formula	symmetry	system	functional	remark	result
InGa5P3As3	P3m1	Pb substituting for In, 1 in 4	DFT (PBEsol)	doubtful	net magnetic moment of the simulation cell (spin only) 0.331 μ_B; largest local magnetic moment (spin contribution) 0.034 μ_B
Ag3K2RbSb2	#166	Zn_{Ag}, 1 in every 12 substituted	r2SCAN meta-GGA	-	lattice parameter a 6.217 Å; c lattice constant 22.84 Å; mean dopant-site bond length (CN = 2) 2.571 Å; change in average atomic volume -0.564 %
tetragonal UCu$_{2}$Si$_{2}$	P4/nmm	neutral Si vacancy (V$_{\mathrm{Si}}$) (5-fold site), 30 atoms per supercell	DFT (PBEsol)	-	electronic density of states near the Fermi level (within about 0.4 eV) 1.433 states/eV per atom; spin polarization near the Fermi level 67.07 %; net magnetic moment of the simulation cell (spin only) 12.22 μ_B; largest local magnetic moment (spin contribution) 1.860 μ_B
LaRu2GeN	Cmcm	(100) surface, 7.9 Å film	r²SCAN+SOC	doubtful: it includes the strain energy of another functional's geometry	surface energy per unit area 1.77 J m-2
HfZr6C2N5	Imm2	O substituting for N (site 4 of 5), 1 in 10	HSEsol	-	electronic density of states near the Fermi level (within about 0.4 eV) 0.223 states/eV per atom
monoclinic Sr$_{2}$Cu$_{2}$HfSe$_{5}$	C2/m	(010) face, 4.0 Å slab	PET-OMat-S (machine-learned potential)	-	surface energy per unit area 0.32 J m-2
MgNiP2O7	C2	S substituting for O (site 1 of 4), 1 in 21	DD-RSH-CAM	-	computed max. energy gap near E$_{F}$ 7.739 eV; computed E$_{LUMO}$ − E$_{HOMO}$ 7.739 eV; net magnetic moment of the simulation cell (spin only) 6 μ_B; largest local magnetic moment (spin contribution) 1.859 μ_B
orthorhombic HfAuIn	Cmcm	Zn substitutional on Au (Zn$_{\mathrm{Au}}$), sublattice concentration 1/10	r2SCAN meta-GGA	-	lattice parameter a 3.438 Å; b-axis lattice constant 22.01 Å; c lattice constant 3.410 Å; mean dopant-site bond length (CN = 8) 2.936 Å; change in average atomic volume -0.166 %
rhombohedral Rh$_{3}$Cu$_{3}$S$_{8}$	R$\bar{3}$m	P substitutional on S (P$_{\mathrm{S}}$) (next to 1 Cu and 3 Rh), 12.5% P substitution	PBEsol+DMFT	-	maximum PM-phase persistent d-shell moment 0.082 μ_B; largest instantaneous d-shell magnetic moment 1.225 μ_B
rhombohedral LaRh$_{2}$NiGa$_{4}$	R$\bar{3}$m	-	r²SCAN+rVV10	-	electronic density of states near the Fermi level (within about 0.2 eV) 0.438 states/eV per atom
cubic Ba$_{2}$LuWO$_{6}$	Fm$\bar{3}$m	Sr substitutional on Lu (Sr$_{\mathrm{Lu}}$), sublattice concentration 1/4	DFT (PBEsol)	-	electronic density of states near the Fermi level (within about 0.4 eV) 0.286 states/eV per atom
H-type lanthanum pyrosilicate	-	neutral La vacancy (V$_{\mathrm{La}}$) (site 1 of 4), 44 atoms per supercell	r2SCAN meta-GGA	-	mean outward relaxation of the nearest neighbours around the defect 0.157 Å; maximum atomic displacement in the host lattice 0.427 Å